asymmetric (2 4 3̄)/(1̄ 5̄ 3) grain boundary of C54 TiSi₂ with 61° misorientation, with c the longest axis and a the shortest by r2SCAN → V_exc per unit area 0.17 Å, minimum Si-Si distance 2.31 Å, nearest-neighbour Si–Ti spacing (minimum) 2.37 Å, minimum Ti-Ti distance 2.79 Å
Ti₅Si₃ in P6₃/mcm, no. 193, Ta incorporated on the Si sublattice, chemical potentials bounded by the elemental phases or spontaneous vacancy formation, competing compounds not considered by optB86b-vdW on r2SCAN geometries (remark: not checked against measurements) → solution energy of Ta under Ti-rich conditions, relative to bulk Ta 1.40 eV, solution energy of Ta under Si-rich conditions, relative to bulk Ta 3.47 eV
(101) face of alpha-cristobalite SiO₂ carrying 4.9 hydroxyls per square nanometre as single silanols, Hf atom (in Cl2HHf; bonded to H and 2 Cl, and to 2 O of the surface) of the adsorbed product of the step O-HfCl3* + H2 → O-HfHCl2* + HCl (earlier: HfCl4 binds at O-H and loses Cl as HCl), coverage 0.61 × 10¹⁴ cm⁻² by HSE06 ΔSCF on r2SCAN+rVV10 geometries (remark: its lab check passed, but had no case like this; its calibration, in a metal, may not carry over; the product may have lower forms; less sure for a transition metal in a compound) → Hf 4f7/2 core-electron binding energy (CEBE) from the adsorbate-free substrate's vacuum level on a scale anchored to one measured line 22.76 eV
Σ5 [001](210) symmetrical tilt boundary in face-centered cubic rhodium by PBEsol + Landauer transport (remark: the same calculation in r2SCAN missed its lab check) → area-specific resistance 0.318 fΩ m², average reflection probability R 42.7 %, area-normalised Landauer conductance, G/A 1.343 ×10¹⁵ S/m²
diamond-cubic Ge, substitutional Hg impurity, μ_tot(q = 0) = 2 μB, μ_tot(q = -1) = 1 μB by r2SCAN (remark: the spin is unsure; less sure for a partly filled level; depends on the cell's size; such energies were too low in their lab check) → vertical emission energy for radiative electron capture at charge state 0 0.31 eV, vertical defect-to-conduction-band transition energy, initial charge -1 0.36 eV, Eem^vert (h⁺ capture, initial q = -1) 0.09 eV, vertical photoionization energy for hole emission from charge state 0 0.13 eV
isolated Mn⁰–W⁰ atom pair, lowest of the calculated electronic states by scalar-relativistic r2SCAN → E_HOMO at R = 1.3 Å -3.46 eV, E_HOMO at R = 1.4 Å -3.44 eV, E_HOMO at R = 1.5 Å -3.45 eV, E_HOMO at R = 1.6 Å -3.48 eV, E_HOMO at R = 1.8 Å -3.76 eV, E_HOMO at R = 2 Å -3.81 eV
amorphous SiOₓ with x = 1.5 (modelled as Si44O66), reaction Si-O + H2O → Si-OH + H-O of one molecule with one Si-O bond, at one 1.64 Å bond picked for a low transition state, with the attacked Si bonded to 3 O and 1 Si, and the leaving O to 2 Si at an angle of 141° to the bond by PBE0-D3(BJ) on r2SCAN+rVV10 geometries (remark: barely checked against measurements; the glass is a bond-switching model; probably about 0.2 eV too low, to judge by coupled cluster on molecules) → reaction barrier measured from the free molecule and the empty glass 0.53 eV, activation energy relative to the molecule's lowest-energy state next to the bond 0.89 eV
Os in P63/mmc, free-standing 4.1 nm thick (0001) film, 19 atomic layers, 300 K, current along [11-20], by projection on atomic spheres by r2SCAN (remark: a lower magnetic state may have been missed) → proportion of conductance from surface states in the ballistic limit (weight within 5 Å of the surface exceeding 75%) 6 %
InAs (space group F-43m) doped with Se to 1.1×10²¹ cm⁻³ (6.25% substitution of As), periodic dopant array, charge state q = 0, cell fixed to the undoped r2SCAN+rVV10 lattice, no SOC by r2SCAN (remark: not checked against measurements) → doping-induced valence band edge shift (aligned at the host cores) -0.123 eV, remaining spectral weight at the top of the valence band 97 %, selenium character of the valence band edge 2.9 %, CBM shift upon doping, with host-core alignment -0.137 eV, spectral weight PKm(k) of the conduction band edge state 99 %, Se contribution to the conduction band minimum 2.1 %
BN adsorbed on Si-terminated PtSi(011) (axes b < a < c) by rev-vdW-DF2 → q_Bader(ads) -0.80 e, work function change upon adsorption at one adsorbate per 1.58 nm² 0.14 eV, maximum harmonic vibrational wavenumber of the adsorbate 1483 cm-1
clean (100) surface of TiN, reaction RuO4 → RuO3* + O* at a full inhibitor layer of pivalic acid (bound by tBuCOOH → C5H9O2* + ½ H2; 3.9 per nm²), supercell area 1.78 nm², p_gas = 10 Pa by transition-state theory on r2SCAN+rVV10 (remark: not checked against measurements; each molecule is taken to wait as the bound ion; from a constrained structure, not a true saddle; its electronic state is in doubt; the adsorbed precursor is ionized, so this holds only at about one per cell; the reference layer relaxed to a lower form; the top may be a constrained point on the way into the layer; with estimated vibrations) → Arrhenius activation energy of the reaction from the adsorbed state at 250 °C 1.27 eV, log10 of the frequency factor for reaction of the adsorbed molecule in s⁻¹ at 250 °C 12.1, common logarithm of the forward reaction rate coefficient (per second, from the adsorbed state) at 250 °C -0.2
amorphous Si₂₈B₆P₄O₇₅ (BPSG, 3 B : 2 P : 14 Si), one CO molecule, solute at rest in its lowest-energy site in one amorphous cell, centred 3.15 Å from the nearest atom of the solute-free host, minimum solute–host separation r(C–B) = 2.90 Å by r2SCAN+rVV10 (remark: the glass is a bond-switching model) → highest harmonic eigenfrequency of the guest with the glass immobilised 2190 cm-1, 2nd highest harmonic eigenfrequency of the guest with the glass immobilised 180 cm-1, 3rd highest harmonic eigenfrequency of the guest with the glass immobilised 110 cm-1, 4th highest harmonic frequency of the guest (host atoms fixed) 100 cm-1, 5th highest harmonic frequency of the guest (host atoms fixed) 50 cm-1, 6th highest harmonic frequency of the guest (host atoms fixed) 30 cm-1